Calculated properties

Task: estimate the DFT (r2SCAN) result for V2Mn4Al3 (P-3m1).
Answer: E_f -0.34 eV per atom